Simulation summary

| formula | symmetry | case | method | a-axis length [Å] | unit-cell parameter b [Å] | lattice parameter c [Å] | density ρ [g cm⁻³] | mean nearest-neighbor separation [Å] |
|---|---|---|---|---|---|---|---|---|
| LaThN$_2$I | No. 11 | 2 GPa | hybrid DFT (HSE06) | 7.376 | 4.254 | 8.273 | 6.999 | 2.528 |